{"compound": "Ba2GaSn", "space_group": "Amm2", "method": "PBEsol", "formation energy from the elements [eV per atom]": -0.58}
{"compound": "AlCuPt2", "space_group": "Fm-3m", "method": "HSE06", "formation energy from the elements [eV per atom]": -0.81}